Relaxed structures from a DFT study of the reaction Sn-O + CH3OH → Sn-OCH3 + H-O of one molecule with one Sn-O bond in amorphous SnO2

They can include metastable forms, forms that only their symmetry keeps from distorting, and reference structures, such as a clean host or a free molecule. Many lattices were held, and may come from another functional. Learned potentials proposed many of the starting structures, and made any amorphous part.

A cell of the film with the gas or its products, at a minimum along the reaction's path (1 C, 4 H, 71 O and 35 Sn atoms), relaxed in r2SCAN+rVV10:
111
Lattice="11.0548 -0.0293 0.2936 -0.033 10.9348 0.0089 0.2999 0.0115 10.9934" pbc="T T T"
O 2.554 1.462 0.205
O 4.84 3.11 0.297
O 10.289 10.629 0.341
Sn 10.994 5.663 0.359
O 1.939 9.156 0.388
Sn 2.764 3.538 0.578
O 0.765 4.023 0.949
Sn 2.829 7.297 0.868
Sn 10.977 8.891 0.943
O 7.854 2.994 0.966
O 5.923 6.218 0.969
Sn 3.443 10.634 0.975
Sn 6.204 1.734 1.222
O 3.516 5.295 1.418
O 9.251 5.779 1.415
O 0.635 7.103 1.387
Sn 9.455 1.781 1.516
Sn 7.67 7.083 1.545
O 4.245 8.822 1.562
O 9.054 8.599 1.775
O 7.897 0.561 1.953
O 0.146 1.401 2.025
O 4.881 0.605 2.297
Sn 5.36 4.888 2.394
O 2.585 2.978 2.524
O 0.306 9.249 2.693
O 5.677 2.983 2.771
O 6.646 8.395 2.788
O 2.49 0.273 2.886
O 2.602 7.477 2.902
Sn 0.618 3.303 3.004
O 9.66 3.32 2.976
O 7.288 5.496 2.981
Sn 8.104 9.803 3.081
O 0.072 5.484 3.269
Sn 4.545 8.084 3.428
Sn 0.653 7.394 3.497
Sn 0.591 0.083 3.58
Sn 3.906 1.757 3.578
Sn 9.152 5.221 3.568
H 2.537 5.505 3.894
O 4.933 6.146 3.882
O 9.58 10.601 4.321
O 9.064 7.201 4.361
O 4.047 9.689 4.448
O 0.387 1.842 4.574
O 7.069 10.468 4.625
O 4.064 3.402 4.711
O 1.46 3.986 4.754
C 2.111 5.234 4.853
O 4.786 1.053 5.319
O 8.131 2.066 5.28
H 1.438 5.985 5.266
O 3.433 7.398 5.354
O 0.755 8.071 5.36
O 1.332 10.67 5.531
O 9.377 4.717 5.611
H 2.897 5.08 5.562
H 1.07 3.723 5.693
O 6.08 8.05 5.698
Sn 5.51 10.146 5.809
Sn 2.47 9.049 5.887
Sn 8.51 0.242 5.99
O 6.848 5.513 5.955
Sn 4.933 6.31 6.065
Sn 8.026 7.258 6.1
Sn 7.8 3.671 6.289
Sn 4.403 2.656 6.494
Sn 0.775 1.42 6.554
O 8.382 9.16 6.76
O 0.62 3.388 6.941
O 3.963 4.638 7.023
O 3.963 9.906 7.046
O 6.729 0.338 7.098
O 2.713 1.79 7.125
O 6.152 3.285 7.306
O 9.919 0.794 7.366
O 9.777 6.732 7.445
Sn 10.468 4.834 7.628
O 1.163 5.937 7.775
O 4.144 7.011 7.861
O 1.953 8.722 7.91
O 8.903 3.617 7.98
O 7.199 7.069 8.124
Sn 0.25 7.755 8.098
O 0.974 0.727 8.543
O 4.745 1.791 8.642
Sn 2.97 5.409 8.613
O 10.088 9.244 8.737
Sn 3.953 8.831 8.752
Sn 8.049 8.785 8.803
O 5.986 9.332 8.803
Sn 6.296 0.381 9.095
Sn 2.777 1.376 9.173
Sn 10.167 0.232 9.439
Sn 5.734 3.473 9.358
O 2.705 3.502 9.516
O 8.169 10.659 9.541
O 7.221 2.147 9.644
O 4.763 5.169 9.558
O 3.606 10.525 9.716
O 7.24 4.807 9.825
O 10.337 4.776 9.787
Sn 6.185 6.581 9.914
Sn 8.746 3.522 10.03
O 4.457 7.658 10.314
O 2.191 6.106 10.36
O 10.952 7.502 10.39
O 10.044 2.026 10.459
O 7.729 7.768 10.581
O 5.76 0.305 11.004

A cell of the film after the reaction (1 C, 4 H, 71 O and 35 Sn atoms), relaxed in r2SCAN+rVV10:
111
Lattice="11.0548 -0.0293 0.2936 -0.033 10.9348 0.0089 0.2999 0.0115 10.9934" pbc="T T T"
O 2.603 1.457 0.234
Sn 10.997 5.653 0.341
O 10.336 10.659 0.317
O 4.904 3.172 0.37
O 1.956 9.165 0.351
Sn 2.705 3.531 0.608
Sn 2.842 7.3 0.814
O 7.866 2.978 0.858
O 5.875 6.27 0.889
Sn 10.987 8.9 0.895
O 0.734 4.025 0.959
Sn 3.478 10.616 0.96
Sn 6.235 1.771 1.332
O 0.666 7.118 1.329
Sn 9.492 1.829 1.44
O 3.479 5.294 1.37
O 9.239 5.874 1.377
Sn 7.625 7.141 1.473
O 4.269 8.819 1.534
O 9.037 8.648 1.697
O 7.942 0.609 1.989
O 0.123 1.444 2.068
O 4.868 0.615 2.299
Sn 5.337 4.896 2.278
O 2.492 3.01 2.572
O 0.296 9.269 2.636
O 6.646 8.427 2.757
O 2.476 0.242 2.853
O 5.593 3.021 2.89
O 9.636 3.36 2.923
O 7.237 5.517 2.869
O 2.633 7.461 2.855
Sn 0.564 3.384 3.135
Sn 8.146 9.81 3.07
Sn 9.113 5.279 3.416
Sn 0.691 7.419 3.422
Sn 4.56 8.072 3.413
O 11.112 5.496 3.475
Sn 0.581 0.099 3.558
Sn 3.818 1.692 3.592
O 4.895 6.097 3.835
H 2.353 5.235 3.964
O 9.021 7.241 4.264
O 9.619 10.596 4.337
O 4.072 9.702 4.424
O 0.453 1.881 4.616
O 7.111 10.47 4.61
O 3.555 3.194 4.826
C 1.937 5.256 4.971
O 0.912 4.266 5.15
H 1.562 6.238 5.235
O 4.91 1.091 5.281
O 8.198 2.069 5.302
O 3.453 7.406 5.316
O 0.772 8.138 5.261
O 9.279 4.713 5.397
O 1.399 10.695 5.488
O 6.087 8.053 5.648
H 2.727 5.018 5.656
Sn 5.543 10.154 5.784
O 6.84 5.52 5.893
Sn 2.487 9.049 5.862
Sn 8.544 0.242 5.992
Sn 4.939 6.302 6.02
Sn 8.046 7.261 6.038
Sn 7.776 3.688 6.259
Sn 4.41 2.632 6.494
Sn 0.87 1.394 6.56
O 8.399 9.161 6.716
O 3.97 4.638 6.966
Sn 10.674 4.806 6.99
O 3.975 9.92 7.021
O 6.763 0.326 7.093
O 2.771 1.734 7.174
O 9.885 6.686 7.21
O 9.993 0.783 7.344
O 6.134 3.317 7.275
O 0.57 3.205 7.518
O 1.196 5.873 7.671
O 9.04 3.83 7.811
O 4.219 6.999 7.837
O 1.968 8.646 7.871
O 7.275 7.061 8.06
Sn 0.248 7.656 8.077
O 1.054 0.625 8.548
H 0.382 3.176 8.479
Sn 2.991 5.389 8.581
O 4.792 1.798 8.678
Sn 3.972 8.83 8.714
O 10.119 9.198 8.677
Sn 8.072 8.79 8.751
O 6.016 9.341 8.788
Sn 6.367 0.396 9.098
Sn 2.83 1.347 9.204
Sn 10.219 0.197 9.401
O 7.345 2.193 9.425
Sn 5.787 3.458 9.395
O 2.71 3.478 9.531
O 4.782 5.141 9.519
O 8.224 10.643 9.527
O 3.689 10.516 9.731
O 10.438 4.741 9.814
O 7.273 4.821 9.79
Sn 6.191 6.583 9.822
Sn 8.837 3.575 9.869
O 2.193 6.124 10.291
O 4.466 7.658 10.268
O 10.098 2.031 10.362
O 10.946 7.495 10.362
O 7.72 7.777 10.515
O 5.85 0.402 11.009

A cell of the film with the gas or its products, at a minimum along the reaction's path (1 C, 4 H, 71 O and 35 Sn atoms), relaxed in r2SCAN+rVV10:
111
Lattice="10.6012 -0.0528 0.2385 -0.0532 11.1189 -0.2633 0.2412 -0.2624 10.9249" pbc="T T T"
O 6.009 4.11 0.221
Sn 0.681 6.871 0.219
O 10.256 8.528 0.22
O 4.881 6.907 0.308
O 2.572 2.396 0.656
Sn 4.112 3.78 0.702
O 2.226 9.405 0.755
O 6.268 0.213 0.928
O 7.652 8.582 0.962
Sn 9.625 4.124 1.107
O 4.695 9.138 1.393
O 9.529 6.151 1.503
O 0.41 0.304 1.62
Sn 6.978 1.986 1.68
O 6.748 6.02 1.793
O 5.047 2.549 1.943
O 3.654 5.253 1.992
O 0.611 3.672 2.124
O 1.437 6.823 2.144
Sn 6.543 9.941 2.139
O 8.31 3.283 2.254
Sn 1.584 1.806 2.373
Sn 4.975 6.967 2.372
Sn 8.183 7.222 2.564
O 8.249 10.973 2.558
Sn 3.189 9.789 2.66
O 3.217 0.662 2.876
Sn 1.898 5.009 3.062
O 6.534 8.242 3.234
O 9.602 8.449 3.296
Sn 10.032 10.477 3.283
O 2.764 3.13 3.388
O 3.467 7.925 3.445
O 1.302 9.56 3.384
O 5.082 10.366 3.635
O 6.549 1.588 3.652
H 9.622 2.249 3.732
Sn 4.469 2.094 3.832
O 0.668 0.952 3.979
Sn 0.664 7.754 4.007
O 0.164 5.764 4.059
O 7.955 6.031 4.175
O 5.067 6.215 4.214
H 0.27 3.186 4.44
H 9.218 3.788 4.372
C 9.823 2.916 4.554
O 2.633 5.364 4.933
O 5.498 3.518 4.959
Sn 6.318 5.327 5.428
Sn 3.672 7.146 5.449
O 9.928 10.378 5.356
Sn 7.139 2.257 5.483
O 4.593 1.18 5.635
Sn 5.498 10.341 5.635
Sn 9.217 5.786 5.695
O 1.842 7.934 5.684
O 9.398 2.189 5.754
O 1.775 2.512 5.809
O 7.867 4.108 5.836
O 7.322 0.292 5.889
Sn 0.843 0.781 5.987
O 10.023 7.595 6.014
O 4.4 8.819 6.243
O 2.171 10.627 6.267
O 7.008 9.099 6.543
H 9.428 2.769 6.566
Sn 1.915 4.308 6.562
O 5.016 6.236 6.75
O 7.565 6.369 6.771
O 10.446 4.815 6.922
Sn 8.619 10.299 6.877
O 3.807 3.949 7.294
O 6.46 2.578 7.381
Sn 0.693 7.769 7.437
Sn 4.557 2.087 7.473
O 2.323 6.118 7.509
O 4.995 -0.037 7.79
O 10.222 0.53 7.832
Sn 6.466 7.647 7.85
Sn 2.877 10.585 8.108
O 9.5 8.918 8.165
O 2.9 1.541 8.301
O 1.095 3.49 8.307
O 8.911 2.947 8.461
Sn 3.96 5.56 8.641
O 7.776 0.278 8.652
O 1.741 8.981 8.702
O 4.699 7.49 8.815
O 6.014 4.999 8.939
Sn 10.101 4.598 8.963
O 10.549 6.545 9.15
Sn 6.997 3.147 9.298
O 7.785 6.975 9.392
O 6.729 9.183 9.399
Sn 9.416 1.125 9.577
O 5.357 1.86 9.607
Sn 6.023 -0.078 9.722
O 4.109 10.151 9.741
O 1.586 0.35 9.772
Sn 1.914 2.48 9.818
O 3.418 4.024 9.933
Sn 8.676 8.702 10.054
O 2.689 6.748 10.225
O 8.577 4.563 10.382
O 9.543 10.529 10.399
O 0.707 4.684 10.565
Sn 3.986 8.273 10.555
Sn 0.913 10.018 10.648
O 7.868 1.854 10.683
Sn 6.88 5.772 10.71
O 10.574 2.246 10.799

A cell of the film after the reaction (1 C, 4 H, 71 O and 35 Sn atoms), relaxed in r2SCAN+rVV10:
111
Lattice="10.6012 -0.0528 0.2385 -0.0532 11.1189 -0.2633 0.2412 -0.2624 10.9249" pbc="T T T"
O 5.997 4.128 0.188
Sn 0.701 6.899 0.24
O 4.913 6.898 0.326
O 10.265 8.564 0.284
O 2.596 2.386 0.643
Sn 4.118 3.779 0.711
O 2.251 9.42 0.75
O 6.272 0.17 0.915
O 7.644 8.533 0.988
Sn 9.652 4.133 1.131
O 4.71 9.112 1.417
O 0.421 0.334 1.609
O 9.561 6.151 1.565
Sn 7.02 1.912 1.67
O 6.751 5.992 1.842
O 5.106 2.56 1.923
O 3.67 5.253 2.001
O 0.682 3.685 2.099
O 8.246 3.319 2.184
O 1.461 6.826 2.167
Sn 6.548 9.913 2.162
Sn 1.628 1.803 2.383
Sn 4.979 6.946 2.403
O 8.273 10.957 2.491
Sn 8.188 7.184 2.614
Sn 3.194 9.777 2.671
O 3.275 0.651 2.824
Sn 1.927 5.004 3.081
O 6.561 8.221 3.286
O 9.587 8.443 3.319
O 1.299 9.55 3.348
Sn 10.039 10.495 3.292
H 9.773 2.3 3.421
O 2.836 3.122 3.387
O 3.477 7.91 3.475
O 6.544 1.454 3.615
O 5.063 10.308 3.66
Sn 4.532 2.064 3.797
O 0.749 0.917 3.965
Sn 0.673 7.764 3.997
O 0.19 5.758 4.07
H 9.076 3.661 4.199
O 7.973 5.887 4.21
O 5.089 6.196 4.255
C 9.741 2.819 4.37
H 0.122 3.224 4.427
O 5.784 3.498 4.872
O 2.658 5.352 4.946
O 9.269 1.92 5.371
Sn 7.26 2.108 5.438
O 9.915 10.352 5.354
Sn 6.365 5.315 5.471
Sn 3.668 7.124 5.489
O 4.599 1.21 5.61
Sn 9.296 5.801 5.702
O 1.818 7.897 5.689
Sn 5.454 10.278 5.653
O 1.661 2.596 5.772
O 7.274 0.154 5.887
Sn 0.711 0.882 5.972
O 9.996 7.646 5.993
O 8.082 4.043 6.053
O 2.053 10.708 6.25
O 4.256 8.855 6.279
Sn 1.928 4.33 6.592
O 6.957 9.019 6.583
O 5.076 6.258 6.767
O 7.62 6.32 6.791
Sn 8.591 10.236 6.866
H 8.337 3.735 6.974
O 10.537 5.016 7.024
O 6.503 2.549 7.333
O 3.858 3.952 7.257
Sn 0.673 7.773 7.44
Sn 4.586 2.078 7.456
O 2.405 6.142 7.507
O 4.975 -0.037 7.767
O 10.142 0.547 7.82
Sn 6.517 7.579 7.914
Sn 2.848 10.587 8.046
O 9.477 8.893 8.18
O 2.908 1.56 8.272
O 1.101 3.517 8.328
O 8.849 3.085 8.439
O 7.752 0.247 8.64
Sn 3.994 5.554 8.659
O 1.724 8.994 8.69
O 4.728 7.478 8.835
O 6.06 5.027 8.919
Sn 10.128 4.643 9.028
O 10.612 6.589 9.232
Sn 6.963 3.147 9.299
O 7.843 6.953 9.426
O 6.739 9.154 9.438
Sn 9.391 1.123 9.563
O 5.355 1.847 9.575
Sn 6.012 -0.107 9.706
O 1.581 0.361 9.744
O 4.1 10.14 9.705
Sn 1.925 2.466 9.807
O 3.445 4.016 9.924
Sn 8.688 8.709 10.1
O 2.715 6.755 10.253
O 9.553 10.539 10.394
O 8.621 4.588 10.456
O 0.738 4.703 10.601
Sn 4.013 8.275 10.563
Sn 0.936 10.037 10.649
O 7.848 1.841 10.651
O 10.556 2.274 10.754
Sn 6.918 5.77 10.755

A cell of the film after the reaction (1 C, 4 H, 71 O and 35 Sn atoms), relaxed in r2SCAN+rVV10:
111
Lattice="10.6012 -0.0528 0.2385 -0.0532 11.1189 -0.2633 0.2412 -0.2624 10.9249" pbc="T T T"
O 6.112 4.204 0.24
Sn 0.741 6.919 0.21
O 10.336 8.586 0.203
O 4.937 6.955 0.329
O 2.684 2.338 0.631
Sn 4.294 3.59 0.636
O 2.276 9.431 0.727
O 6.376 0.198 0.96
O 7.738 8.585 0.984
Sn 9.719 4.16 1.098
O 4.743 9.199 1.38
O 0.484 0.327 1.584
O 9.636 6.185 1.552
Sn 7.267 1.831 1.83
O 6.827 6.031 1.794
O 5.295 2.534 2.006
O 3.768 5.11 1.97
O 0.779 3.683 2.073
O 1.559 6.841 2.131
Sn 6.583 9.897 2.122
Sn 1.703 1.794 2.33
O 8.412 3.352 2.262
Sn 5.026 6.868 2.383
Sn 8.239 7.217 2.59
Sn 3.245 9.798 2.641
O 8.347 -0.048 2.764
O 3.348 0.659 2.781
Sn 2.007 5.019 3.022
O 6.559 8.22 3.239
O 9.634 8.501 3.277
O 1.355 9.556 3.339
Sn 10.106 10.521 3.252
O 3.59 7.943 3.444
H 9.841 2.298 3.578
O 2.839 3.045 3.554
O 5.224 10.463 3.624
O 6.764 1.783 3.849
Sn 4.679 2.013 3.824
O 0.835 0.946 3.961
O 0.205 5.778 4.026
Sn 0.694 7.766 3.986
O 7.964 6.038 4.197
O 5.085 6.117 4.227
H 9.207 3.703 4.321
H 0.295 3.337 4.38
C 9.901 2.888 4.482
H 2.232 2.709 4.882
O 2.655 5.407 4.928
O 5.399 3.413 5.299
O 9.905 10.406 5.32
Sn 6.333 5.289 5.498
Sn 3.723 7.201 5.456
O 4.411 1.06 5.569
O 9.556 2.101 5.624
O 1.873 7.971 5.641
Sn 7.489 2.228 5.703
Sn 9.259 5.805 5.676
Sn 5.528 10.366 5.663
O 1.86 2.635 5.832
O 7.929 4.133 5.861
O 7.365 0.263 5.962
Sn 0.681 0.88 5.967
O 10.055 7.63 5.992
O 4.292 8.953 6.216
O 2.049 10.785 6.283
Sn 1.908 4.519 6.616
O 7.007 9.078 6.566
O 5.097 6.354 6.745
O 7.638 6.346 6.808
O 10.504 4.935 6.947
Sn 8.63 10.282 6.912
Sn 4.56 2.311 7.134
O 3.771 4.135 7.344
Sn 0.74 7.84 7.427
O 6.49 2.515 7.505
O 2.406 6.296 7.515
O 5.067 0.052 7.787
O 10.183 0.544 7.847
Sn 6.549 7.625 7.89
Sn 2.968 10.703 8.025
O 9.529 8.926 8.168
O 3.12 1.675 8.294
O 1.128 3.529 8.268
O 8.904 2.991 8.537
O 7.807 0.298 8.713
O 1.795 9.083 8.665
Sn 3.977 5.646 8.762
O 4.766 7.551 8.828
O 6.039 5.057 8.946
Sn 10.115 4.637 8.971
O 10.636 6.582 9.148
Sn 7.02 3.135 9.398
O 7.874 7.015 9.411
O 6.775 9.211 9.442
Sn 9.46 1.185 9.6
Sn 6.042 -0.036 9.739
O 1.665 0.443 9.687
O 4.136 10.206 9.72
Sn 2.02 2.542 9.782
O 5.425 1.892 9.91
O 3.475 4.062 10
Sn 8.732 8.762 10.079
O 2.763 6.801 10.221
O 8.667 4.65 10.43
O 9.64 10.571 10.383
O 0.779 4.737 10.547
Sn 4.064 8.345 10.555
Sn 1.018 10.069 10.563
Sn 6.944 5.826 10.713
O 8.002 1.897 10.798
O 10.686 2.296 10.784

A cell of the film with the gas or its products, at a minimum along the reaction's path (1 C, 4 H, 71 O and 35 Sn atoms), relaxed in r2SCAN+rVV10:
111
Lattice="11.0548 -0.0293 0.2936 -0.033 10.9348 0.0089 0.2999 0.0115 10.9934" pbc="T T T"
O 2.599 1.428 0.17
O 4.907 3.114 0.312
Sn 11.011 5.698 0.347
O 10.324 10.654 0.339
O 1.983 9.155 0.37
Sn 2.812 3.508 0.538
Sn 2.872 7.278 0.835
O 0.83 4.071 0.939
Sn 11.019 8.923 0.946
Sn 3.498 10.596 0.923
O 7.863 2.976 0.972
O 5.911 6.268 0.956
Sn 6.241 1.716 1.269
O 3.548 5.268 1.355
O 9.262 5.813 1.408
O 0.677 7.126 1.369
Sn 9.492 1.797 1.532
Sn 7.678 7.107 1.527
O 4.282 8.79 1.541
O 9.085 8.614 1.764
O 7.944 0.562 1.985
O 0.192 1.449 2.03
O 4.938 0.532 2.29
Sn 5.366 4.872 2.327
O 2.652 2.868 2.433
O 0.333 9.291 2.693
O 5.64 2.966 2.82
O 6.668 8.408 2.781
O 2.521 0.206 2.862
O 7.27 5.475 2.924
O 2.658 7.424 2.873
Sn 0.716 3.439 2.958
O 9.728 3.364 2.951
Sn 8.167 9.787 3.103
Sn 4.571 8.068 3.425
Sn 3.898 1.639 3.544
Sn 0.732 7.42 3.459
Sn 0.622 0.168 3.57
Sn 9.118 5.244 3.554
O 11.065 5.534 3.554
O 4.912 6.09 3.863
O 2.015 4.613 4.11
O 8.971 7.238 4.338
O 9.634 10.685 4.33
H 2.924 4.013 4.372
O 4.086 9.717 4.42
O 0.674 2.06 4.553
O 7.122 10.461 4.63
O 3.84 3.274 4.717
O 4.872 1.094 5.288
O 8.165 2.078 5.289
H 0.496 5.276 5.303
O 3.448 7.442 5.31
O 0.801 8.091 5.318
C 1.574 5.095 5.368
O 1.313 10.74 5.512
O 9.353 4.729 5.576
H 2.07 6.038 5.575
O 6.07 8.05 5.683
Sn 5.546 10.148 5.793
O 6.826 5.515 5.932
Sn 2.478 9.108 5.852
Sn 8.534 0.254 6.006
Sn 4.908 6.295 6.018
H 1.799 4.358 6.124
Sn 8.012 7.255 6.1
Sn 7.797 3.69 6.278
Sn 4.409 2.641 6.51
Sn 0.791 1.518 6.552
O 8.388 9.162 6.753
O 3.9 4.649 6.906
O 3.981 9.938 7.016
O 6.745 0.351 7.088
O 2.746 1.766 7.117
O 6.129 3.321 7.282
O 9.944 0.815 7.352
O 0.545 3.27 7.378
O 9.826 6.73 7.417
Sn 10.5 4.821 7.649
O 1.17 5.945 7.847
O 4.149 7 7.816
O 1.981 8.726 7.865
O 8.848 3.715 7.982
O 7.242 7.059 8.114
Sn 0.274 7.767 8.095
O 1.023 0.648 8.515
O 4.775 1.781 8.638
Sn 2.993 5.395 8.588
Sn 3.985 8.817 8.701
O 10.116 9.26 8.715
Sn 8.088 8.787 8.792
O 6.021 9.327 8.77
Sn 6.332 0.374 9.088
Sn 2.797 1.34 9.15
Sn 10.207 0.251 9.428
Sn 5.773 3.456 9.364
O 2.775 3.484 9.493
O 4.806 5.16 9.476
O 8.206 10.662 9.533
O 7.272 2.148 9.583
O 3.67 10.502 9.687
O 10.313 4.822 9.816
O 7.248 4.801 9.893
Sn 6.215 6.578 9.893
Sn 8.77 3.526 10.031
O 2.222 6.11 10.339
O 4.486 7.651 10.269
O 10.986 7.542 10.391
O 10.077 2.042 10.468
O 7.753 7.777 10.563
O 5.804 0.322 10.996

A cell of the film with the gas or its products, at a minimum along the reaction's path (1 C, 4 H, 71 O and 35 Sn atoms), relaxed in r2SCAN+rVV10:
111
Lattice="11.0548 -0.0293 0.2936 -0.033 10.9348 0.0089 0.2999 0.0115 10.9934" pbc="T T T"
O 2.6 1.429 0.285
O 4.87 3.175 0.29
Sn 10.97 5.638 0.327
O 1.904 9.096 0.331
O 10.27 10.6 0.323
Sn 2.805 3.534 0.654
Sn 2.799 7.282 0.83
O 7.76 3.044 0.918
O 5.981 6.208 0.889
Sn 10.964 8.864 0.94
Sn 3.467 10.613 0.864
O 0.788 4.044 0.968
Sn 6.127 1.846 1.32
O 3.521 5.336 1.417
O 9.275 5.795 1.442
O 0.584 7.028 1.439
O 4.277 8.84 1.388
Sn 9.39 1.835 1.476
Sn 7.673 7.12 1.537
O 9.054 8.612 1.757
O 0.11 1.426 1.927
O 7.844 0.644 1.953
O 4.84 0.628 2.272
Sn 5.386 4.997 2.375
O 2.602 2.975 2.601
O 2.412 0.143 2.741
O 6.649 8.536 2.694
O 0.268 9.22 2.694
O 2.583 7.593 2.843
O 5.482 3.098 2.9
Sn 0.608 3.289 2.93
O 9.638 3.345 2.898
O 7.336 5.544 2.99
Sn 8.123 9.88 3.014
Sn 4.495 8.356 3.306
Sn 0.533 0.118 3.474
O 0.234 5.311 3.516
Sn 0.64 7.372 3.52
Sn 9.218 5.218 3.552
O 5.09 6.494 3.635
Sn 3.734 1.463 3.657
H 2.742 5.424 3.684
O 9.284 7.187 4.319
O 9.597 10.675 4.251
O 4.136 10.023 4.356
O 0.334 1.958 4.464
O 7.181 10.51 4.617
C 2.685 5.132 4.728
H 2.138 4.205 4.88
O 5.182 1.261 5.206
O 2.831 2.34 5.156
O 4.024 4.86 5.215
O 3.601 7.737 5.164
O 8.153 2.116 5.291
H 2.22 5.922 5.322
O 0.853 7.963 5.412
O 1.271 10.698 5.409
O 9.331 4.721 5.58
O 6.249 8.173 5.655
Sn 5.054 6.529 5.803
Sn 5.621 10.215 5.763
O 6.907 5.612 5.869
Sn 2.443 9.154 5.88
Sn 8.598 0.303 5.984
Sn 8.177 7.272 6.076
Sn 7.709 3.708 6.276
Sn 0.952 1.545 6.431
H 3.624 4.48 6.382
Sn 4.289 2.324 6.607
O 8.495 9.177 6.734
O 0.747 3.414 6.936
O 4.073 9.843 6.966
O 6.796 0.333 7.122
O 5.941 3.457 7.177
O 10.052 0.805 7.287
O 2.793 1.185 7.291
O 3.381 4.007 7.295
O 9.817 6.708 7.393
Sn 10.523 4.787 7.481
O 4.075 6.866 7.636
O 1.169 5.945 7.767
O 8.901 3.658 7.907
O 1.986 8.758 7.884
O 7.225 7.097 8.076
Sn 0.278 7.741 8.08
O 0.903 0.9 8.634
O 4.757 1.759 8.682
Sn 2.916 5.349 8.658
Sn 3.993 8.775 8.662
O 10.134 9.236 8.732
Sn 8.091 8.79 8.774
O 6.009 9.324 8.823
Sn 6.335 0.378 9.121
Sn 2.723 1.333 9.287
Sn 5.713 3.471 9.296
Sn 10.185 0.247 9.411
O 7.245 2.189 9.451
O 4.765 5.174 9.458
O 8.202 10.657 9.526
O 2.683 3.456 9.667
O 7.227 4.809 9.728
O 3.638 10.462 9.711
O 10.337 4.768 9.75
Sn 6.224 6.576 9.85
Sn 8.732 3.538 9.952
O 4.422 7.572 10.197
O 2.164 6.096 10.367
O 10.964 7.482 10.38
O 9.972 2.035 10.462
O 7.767 7.763 10.545
O 5.794 0.403 11.016

A cell of the film after the reaction (1 C, 4 H, 71 O and 35 Sn atoms), relaxed in r2SCAN+rVV10:
111
Lattice="11.0548 -0.0293 0.2936 -0.033 10.9348 0.0089 0.2999 0.0115 10.9934" pbc="T T T"
O 2.607 1.417 0.266
O 4.906 3.187 0.337
O 10.286 10.591 0.333
Sn 10.989 5.617 0.36
O 1.909 9.078 0.359
Sn 2.826 3.509 0.682
O 7.813 3.004 0.905
O 6.005 6.206 0.92
Sn 2.825 7.277 0.872
Sn 3.465 10.598 0.85
O 0.807 4.021 0.991
Sn 10.967 8.851 0.982
Sn 6.149 1.838 1.362
O 3.547 5.324 1.435
O 4.283 8.831 1.421
Sn 9.426 1.8 1.459
O 9.3 5.784 1.477
O 0.604 7.004 1.475
Sn 7.699 7.11 1.571
O 9.046 8.625 1.792
O 7.865 0.64 1.984
O 0.123 1.378 1.952
O 4.808 0.629 2.26
Sn 5.418 4.976 2.402
O 2.621 2.91 2.605
O 2.367 0.053 2.729
O 6.646 8.521 2.733
O 0.253 9.171 2.738
O 5.605 3.095 2.918
O 9.667 3.319 2.901
O 2.607 7.572 2.887
Sn 0.631 3.233 2.96
O 7.368 5.553 3.027
Sn 8.091 9.882 3.053
Sn 4.529 8.351 3.345
Sn 0.5 0.065 3.506
Sn 0.663 7.321 3.548
Sn 9.248 5.183 3.584
O 0.281 5.258 3.566
Sn 3.672 1.29 3.696
O 5.104 6.474 3.663
H 2.926 5.429 3.752
O 9.57 10.621 4.301
O 9.32 7.153 4.353
O 4.14 10.046 4.376
O 0.237 1.889 4.496
O 7.132 10.553 4.639
H 2.278 4.131 4.8
C 2.886 5.022 4.758
O 2.657 2.278 5.057
O 5.092 1.357 5.241
O 4.243 4.642 5.166
O 3.649 7.724 5.186
O 8.112 2.128 5.328
H 2.465 5.762 5.44
O 0.873 7.886 5.444
O 1.303 10.64 5.429
O 9.367 4.668 5.606
O 6.233 8.175 5.681
Sn 5.079 6.46 5.813
Sn 5.58 10.308 5.818
O 6.963 5.621 5.889
Sn 2.435 9.072 5.933
Sn 8.589 0.316 6.011
Sn 8.168 7.32 6.082
Sn 7.693 3.718 6.32
Sn 0.983 1.481 6.429
Sn 4.187 2.746 6.364
O 8.499 9.207 6.757
O 0.738 3.408 6.908
O 4.024 9.875 6.993
O 6.807 0.364 7.139
H 1.978 3.83 7.093
O 5.873 3.565 7.214
O 3.011 4.134 7.24
O 10.075 0.817 7.299
O 2.876 1.447 7.263
O 9.799 6.734 7.407
Sn 10.502 4.823 7.471
O 4.095 6.881 7.63
O 1.137 5.942 7.823
O 8.924 3.664 7.921
O 2.001 8.698 7.932
O 7.235 7.114 8.106
Sn 0.266 7.725 8.146
O 1.007 0.788 8.574
Sn 2.966 5.439 8.701
Sn 4.033 8.78 8.681
O 10.147 9.235 8.745
O 4.811 1.759 8.761
Sn 8.097 8.809 8.803
O 6.027 9.353 8.827
Sn 6.358 0.408 9.141
Sn 2.82 1.367 9.249
Sn 5.73 3.451 9.344
Sn 10.246 0.245 9.408
O 7.3 2.205 9.415
O 4.817 5.178 9.412
O 8.241 10.681 9.521
O 2.755 3.494 9.693
O 3.653 10.454 9.722
O 7.254 4.799 9.767
O 10.355 4.769 9.767
Sn 6.265 6.567 9.879
Sn 8.767 3.528 9.968
O 4.443 7.556 10.208
O 10.052 2.033 10.444
O 2.173 6.129 10.397
O 10.943 7.473 10.435
O 7.784 7.776 10.578
O 5.858 0.388 11.049
